When the Al–S complex (AlHf–SO) in m-HfO2 (charge 0, spin 1/2, on the O site with 3 Hf at a mean 2.08 Å, about C1 symmetry, nucleus: Hf with 7 O at 2.04 to 2.27 Å, 3.53 Å from the atom with the most spin) is calculated with r2SCAN on HSE06 geometries (remark: this charge is never the stable one), the spin density integrated over the atom's Voronoi cell is -0.002 electrons.